HgBF₄ in C2/m, #12 / r²SCAN, on the structure from HSE06 / high-frequency dielectric constant calculated with r2SCAN: 2.39